First-principles data

According to PET-OMAD-S (machine-learned potential), tetragonal VTaC₂ (P4/mmm) has an elastic constant C44 of 123.4 GPa. At the PBE level, tetragonal ordered Hf₀.₅Zr₀.₅Si₀.₅Ge₀.₅O₄ (I4̄) shows a hole mass (harmonic mean over directions) of 1.545 m_e and an energy of mixing from HfZrGe2O8 and HfZrSi2O8 in the I-4 structure of 4.957 meV/atom. At the LDA level, monoclinic Nb₃WO₈ (C2/m) shows a density of states within about 0.4 eV of the Fermi level of 0.449 states/eV per atom. According to rVV10, a sheet of CoPd5I2 (I4/mmm) (2 layers) has a cleavage energy of 0.53 J/m2. According to PBE, monoclinic Cd₆TeS₃Se₂ (Cm) has a bulk modulus of 46 GPa. At the PBE level, the (10-10) surface of wurtzite AlP (P63mc) (13.4 Å film) (remark: doubtful: it includes the strain energy of another functional's geometry) shows a surface energy of 0.79 J/m2. According to PBE, the neutral point defect V_Ga in 2H-AgGaO₂ (P6₃/mmc) (32-atom supercell) has a net spin moment of the cell of 2.935 μB and a largest spin moment on one atom of 0.312 μB. According to PET-OMat-S (machine-learned potential), monoclinic W₅Mo₂ (C2/m) (remark: without LO-TO splitting) has a highest zone-center phonon frequency of 239 cm-1. At the GW (G0W0@PBE) level, tetragonal ordered Hf₀.₂₅Zr₀.₇₅O₂ (P4̄2m) shows a calculated band gap of 5.67 eV. At the MACE-MPA-0 (machine-learned potential) level, trigonal Ti₂HfCN₂ (P3̄m1) (remark: without LO-TO splitting) shows a highest zone-center phonon frequency of 579 cm-1. According to PBEsol, Sc2In2AlN5 (C2/m) has a mean electron effective mass of 0.51 m_e. According to RPBE, wurtzite BP(101̄0) (thickness t = 16.6 Å) (remark: doubtful: it includes the strain energy of another functional's geometry) has a surface energy of 1.48 J/m2.